Computed values

## ordered Ge$_{0.375}$Si$_{0.625}$ in Cm, [100] axis strained uniaxially by +0.75%
GFN1-xTB (tight binding) results
lowest optical phonon at the zone centre (negative if imaginary): 69.97 cm⁻¹

## SiH in P$\bar{3}$m1
r²SCAN+D3(BJ) results
remark: doubtful
hole mass (harmonic mean over directions): 0.285 m_e

## LaAlTa$_{2}$O$_{8}$ in C2, +2% biaxial strain parallel to (100), zero out-of-plane strain
PBE results
energy relative to the unstrained cell: 7.573 meV/atom
mean in-plane stress, positive in tension: 4.683 GPa

## NaLi3H4 in Pmmm
PBEsol results
volume: 9.5 Å³ per atom

## K$_{2}$Li$_{2}$GeSe$_{4}$ in Fddd
PBE results
bulk modulus: 23 GPa

## ordered Sn$_{0.875}$Si$_{0.125}$ in P3m1, (0001) in-plane biaxial strain of +0.75%
LDA results
volume: 31.5 Å³ per atom

## scandium niobate in P$\bar{4}$m2, under an applied pressure of 3 GPa
PBEsol results
change in volume: -1.570 %

## Ruddlesden-Popper Sr$_{2}$ZrO$_{4}$, (001) in-plane biaxial strain of +0.8%
PET-MAD-S 1.6 (machine-learned potential) results
energy relative to the unstrained cell: 1.516 meV/atom
mean in-plane stress, positive in tension: 1.928 GPa

## hexagonal lithium antimonide
PBEsol results
remark: without LO-TO splitting
highest zone-center phonon: 424 cm⁻¹

## V$_{2}$WMoS$_{8}$ in P$\bar{6}$m2
LDA results
theoretical band gap: 0.00 eV

## ZnO in F-43m, -4.5% biaxial strain in the (110) plane, other dimensions held
PBE0@PBE results
theoretical smallest direct gap: 3.328 eV
experimental value: unstrained ZnO (zinc blende, F-43m): band gap = 3.27 eV

## Mg$_{3}$Cd$_{3}$Zn$_{2}$O$_{8}$ in Pmm2
PBE results
volume: 11.3 Å³ per atom

## La$_{2}$ScAlO$_{6}$ in R$\bar{3}$
SevenNet-0 (machine-learned potential) results
bulk modulus: 158 GPa

## TiTaCN in P4/mmm
MACE-MPA-0 (machine-learned potential) results
formation energy: -1.09 eV per atom

## Pt$_{2}$Pb$_{7}$Sn in Cm, (001) in-plane biaxial strain of +0.5%
PBEsol results
energy relative to the unstrained cell: 0.413 meV/atom
mean in-plane stress, positive in tension: 0.497 GPa

## V4C3N in Pm-3m
PBE results
remark: doubtful: it includes the strain energy of another functional's geometry
formation energy: -0.61 eV per atom